Simulation summary

compound & space group & method & nearest neighbours (Si–S) [Å] & nearest neighbours (Na–S) [Å] & nearest neighbours (Ac–S) [Å] \\
\hline
Na9AcSi4S12 & C2 & DFT (r2SCAN) & 2.11 & 2.79 & 2.99 \\